First-principles data

With DFT (PBE), we obtain for GeMgO3 ilmenite(11-20) surface (4.9 Å thick layer) (remark: doubtful: it includes the strain energy of another functional's geometry) a surface energy per unit area of 1.12 J/m^2.
Calculations on tetragonal Bi2O2S(100) surface (I4/mmm) (7.6 Å thick layer) with DFT (PBEsol) yield a surface energy per unit area of 0.57 J/m^2.
Calculations on orthorhombic Ta2W(100) surface (Fmmm) (9.7 Å thick layer) with PET-OMat-S (machine-learned potential) yield a surface energy per unit area of 2.98 J/m^2.
Calculations on the (100) surface of CoNiGeSi (P21) (4.5 Å film) with PET-OMat-S (machine-learned potential) yield a surface energy per unit area of 0.94 J/m^2.